First-principles data

## (010)-oriented monoclinic Cd3ZnS3Se surface (space group Cm), film thickness 4.1 Å
optB88-vdW results
ionization energy: 6.32 eV

## (110)-oriented zeta-Fe2N-type CV2 surface, film thickness 10.6 Å
r²SCAN results
calculated bandgap: 0.00 eV
experiment: bulk VC0.5 (alloy, orthorhombic, Pbcn): band gap = 0 eV (a metal, no gap)